Q: What does r2SCAN meta-GGA give for Sc3ZnO (scandium zinc oxide) (C2/m)?
A: The electrons per atom (filled shells, Sc 3d) is 1.9, the band centre from the Fermi level (filled shells, Sc 3d) is -1.74 eV, the electrons per atom (filled shells, Zn 3d) is 9.9, the band centre from the Fermi level (filled shells, Zn 3d) is -7.15 eV, the electrons per atom (filled shells, O 2p) is 4.9 and the band centre from the Fermi level (filled shells, O 2p) is -6.37 eV.

Q: What does r2SCAN+rVV10 shifted to the HSE06 gap give for Cs2LiAmCl6 (cesium lithium americium chloride) (Fm-3m)?
A: The refractive index at long wavelengths is 1.69, the electronic permittivity is 2.85, the refractive index at 589 nm is 1.71, the Abbe number is 31, the onset of direct absorption at 1 per μm is 3.02 eV and the calculated onset above band gap is 0.07 eV.

Q: What does r2SCAN meta-GGA give for GaAl3As4 (gallium aluminum arsenide) (P-43m)?
A: The bulk modulus is 75 GPa.

Q: What does r2SCAN+U+rVV10 give for RbHgMnBr5 (rubidium mercury manganese bromide) (C2/c)?
A: The sizes of spin moments (with spin-orbit coupling, Mn) is 4.41 μB.

Task: estimate the r2SCAN meta-GGA result for Sc3Ir2Ga3 (P-62m).
Answer: states at Fermi level with spin-orbit coupling 0.48 per eV per atom

Task: estimate the r2SCAN+rVV10 result for Pb2AuBr6 (lead gold bromide) (P21/c).
Answer: field gradient Vzz (Pb) -10.4 ×10²¹ V/m² and field gradient's asymmetry (Pb) 0.25

Q: What does r2SCAN shifted to the HSE06 gap give for LiCa2CoN2 (lithium calcium cobalt nitride) (P42/mnm)?
A: The calculated onset above band gap is 0.14 eV, the onset of direct absorption at 10 per μm is 2.35 eV, the direct absorption at 589 nm is 0.00 per μm and the efficiency of an ideal solar cell 0.5 μm thick by direct absorption is 15.5 %.

Task: estimate the r2SCAN+rVV10 result for C9H10ClNO2 (P-1).
Answer: elastic constant (C11) 18.3 GPa, elastic constant (C12) 9.4 GPa, elastic constant (C13) 11.6 GPa, elastic constant (C22) 25.7 GPa, elastic constant (C23) 20.3 GPa and elastic constant (C33) 31.8 GPa